Computed values

SevenNet-0+D3(BJ) (machine-learned potential) run on 1T-hafnium diselenide (space group No. 164), (0001)-plane biaxial strain: +0.75% finished: lowest Γ-point phonon frequency excluding acoustic modes (imaginary reported as negative) = 99.17 cm^-1